First-principles data

Cr2S3 (space group R-3), B_i× defect, 30-atom host supercell, Cr-rich regime | PBE (remark: doubtful: it includes the strain energy of another functional's geometry) | energy of formation: 2.63 eV